With harmonic transition-state theory on r²SCAN+rVV10//rev-vdW-DF2, we obtain for the reaction Si2H6* + Cl* → SiH3SiH2* + HCl* on Si-terminated tetragonal MoSi2(112) precovered with 8.1 Cl per nm² (1.24 nm² cell) (remark: the same calculation in rev-vdW-DF2 missed its lab check on clean surfaces' barriers; the surface itself rearranges; the layer has a lower arrangement that the search missed; the barrier may be too high, as the path starts above the reactants' lowest state; the layer rearranges into a higher form than its reference, and a lower one may exist; may include a further rebuilding of the surface) a log10 of the forward reaction rate per site in s⁻¹ at unit coverages and 200 °C of -9.3, a log10 of the forward reaction rate per site in s⁻¹ at unit coverages and 300 °C of -5.5 and a log10 of the forward reaction rate per site in s⁻¹ at unit coverages and 400 °C of -2.9.

Calculations on CHCHN* → HCN* + CH* on the Ni/Si-terminated NiSi(010) surface (b < a < c) with harmonic transition-state theory on RPBE//rev-vdW-DF2 (remark: the barrier may be too low, as DFT didn't follow the whole path) yield a decadic logarithm of the forward rate coefficient in s⁻¹ at 200 °C of 0.2, a decadic logarithm of the forward rate coefficient in s⁻¹ at 300 °C of 2.5, a decadic logarithm of the forward rate coefficient in s⁻¹ at 400 °C of 4.1 and a log10 of the reverse rate constant in s⁻¹ at 300 °C, per site at unit coverages of 2.5.